wolframite-type ScNbO4 in P2/c, Zn substituting for Sc, 1 in 8
functional: DFT (PBEsol)
remark: doubtful
cell spin magnetic moment: 0.252 Bohr magnetons
largest on-site spin moment: 0.022 Bohr magnetons

Y2Cu4GaAl3 intermetallic in P-4m2, tetragonal, Al_Y^0 center, 30-atom cell
functional: DFT (r2SCAN)
mean outward displacement of first-shell atoms from the defect site: -0.001 Å
largest displacement magnitude among host-lattice atoms: 0.245 Å